Computed values

OFR2 gives MnFeB2 (Pmc21) (remark: doubtful: it includes the strain energy of another functional's geometry) an energy of mixing from MnB and FeB in the Pnma structure of -9.790 meV/atom.